Formula  Symmetry  Functional  Electron effective mass [m0]
ScWN3  R3c  DFT-r2SCAN  0.67
orthorhombic Sr2Fe(CN)2  Ibam  DFT-r2SCAN  2.10
C14H14CuN4O6  P-1  r²SCAN+rVV10  10.00
tetragonal BaMn2Sb2  I4/mmm  r²SCAN+rVV10  0.35
monoclinic Sr7CaMn5Ti3O24  Cm  r²SCAN+U  0.45
BaSrAuP  F-43m  r²SCAN+rVV10  0.18
CoSn2V3(PO4)6  P1  r²SCAN+U  37.00
monoclinic K3Sr2US6  C2/m  r²SCAN+rVV10  7.20
monoclinic CsK2BiCl6  C2/c  r²SCAN+rVV10  1.80
orthorhombic Ba2MnPaS5  Cmc21  r²SCAN+rVV10  0.74
orthorhombic FrCuInF6  Imma  DFT-r2SCAN  8.70
Ba4NiSbO8  Cmmm  r²SCAN+U  5.00